Simulation summary

| Formula | Space group | Method | Result |
|---|---|---|---|
| Cs2Li3GaO4 | Ibam | DFT (r2SCAN) | calculated density 4.70 g/cm3; E_hull (compound itself excluded from the hull) -26 meV atom⁻¹; E_coh 3.95 eV atom⁻¹ |
| K7Gd4Cu4Mo8O40 | P1 | DFT (r2SCAN) | calculated density 4.34 g/cm3; E_hull (compound itself excluded from the hull) 49 meV atom⁻¹; E_coh 5.33 eV atom⁻¹; density of states at the Fermi level 0.13 per eV per atom |